Computed values

Within PBE force theorem, orthorhombic LaMnGa intermetallic [#38] (transition: Curie) is found to have a θCW (magnetic force theorem) of -209 K.
CsCoFeO4 [P312] (transition: Néel) was studied in PBE force theorem, where its θCW (magnetic force theorem) equals -1915 K, its energy width of the spin-wave dispersion within the force-theorem approach equals 527 meV and its magnon velocity from the magnetic force theorem equals 144.6 km s⁻¹.
monoclinic La₂Mn₂Si₂C [#12] (transition: Néel) was studied in PBE force theorem, where its θCW (magnetic force theorem) equals -479 K, its energy width of the spin-wave dispersion within the force-theorem approach equals 123 meV and its magnon velocity from the magnetic force theorem equals 46.2 km s⁻¹.
Within PBE force theorem, tetragonal Fe₂Co intermetallic [#139] (transition: Curie) is found to have a θCW (magnetic force theorem) of 2127 K, an energy width of the spin-wave dispersion within the force-theorem approach of 1007 meV and a coefficient D of the long-wavelength magnon dispersion ħω ≈ Dq² from the force theorem of 557 meV Å².
Within PBE force theorem, rhombohedral titanium cobalt tin silicide (Ti₂Co₄SnSi) [#166] (transition: Curie) is found to have a θCW (magnetic force theorem) of 502 K, an energy width of the spin-wave dispersion within the force-theorem approach of 614 meV and a coefficient D of the long-wavelength magnon dispersion ħω ≈ Dq² from the force theorem of 318 meV Å².
tetragonal tungsten manganese cobalt germanide (WMn₂Co₄Ge) [#141] (transition: Curie) was studied in PBE force theorem, where its θCW (magnetic force theorem) equals 1073 K, its energy width of the spin-wave dispersion within the force-theorem approach equals 536 meV and its coefficient D of the long-wavelength magnon dispersion ħω ≈ Dq² from the force theorem equals 438 meV Å².
LiCo5 [C2/m] (transition: Curie) was studied in PBE force theorem, where its θCW (magnetic force theorem) equals 1715 K, its energy width of the spin-wave dispersion within the force-theorem approach equals 916 meV and its coefficient D of the long-wavelength magnon dispersion ħω ≈ Dq² from the force theorem equals 721 meV Å².
hexagonal Re₃Fe intermetallic [#194] (transition: Curie) was studied in PBE force theorem, where its θCW (magnetic force theorem) equals 406 K, its energy width of the spin-wave dispersion within the force-theorem approach equals 235 meV and its coefficient D of the long-wavelength magnon dispersion ħω ≈ Dq² from the force theorem equals 276 meV Å².
Within PBE force theorem, monoclinic copper palladium fluoride (CuPdF₄) [#12] (transition: Curie) is found to have a θCW (magnetic force theorem) of -241 K.
Within PBE force theorem, triclinic copper fluoride (Cu₅F₁₄) [#2] (transition: Curie) is found to have a θCW (magnetic force theorem) of -269 K and an energy width of the spin-wave dispersion within the force-theorem approach of 340 meV.
Within PBE force theorem, orthorhombic titanium manganese cobalt hydride (TiMnCo₂H) [#71] (transition: Curie) is found to have a θCW (magnetic force theorem) of 756 K.
Fe2Ga9 [I4/mmm] (transition: Néel) was studied in PBE force theorem, where its θCW (magnetic force theorem) equals 91 K, its energy width of the spin-wave dispersion within the force-theorem approach equals 127 meV and its magnon velocity from the magnetic force theorem equals 28.3 km s⁻¹.
In the lab, CsFeF4 (α) shows a Curie-Weiss temperature of -390 K (high-temperature fit). Within PBE force theorem, tetragonal cesium iron fluoride (CsFeF₄) [#123] (transition: Néel) is found to have a θCW (magnetic force theorem) of -832 K, an energy width of the spin-wave dispersion within the force-theorem approach of 116 meV and a magnon velocity from the magnetic force theorem of 49.0 km s⁻¹.
monoclinic sodium copper iron oxide (NaCuFe₂O₄) [#4] (transition: Néel) was studied in PBE force theorem, where its θCW (magnetic force theorem) equals -1961 K, its energy width of the spin-wave dispersion within the force-theorem approach equals 333 meV and its magnon velocity from the magnetic force theorem equals 110.7 km s⁻¹.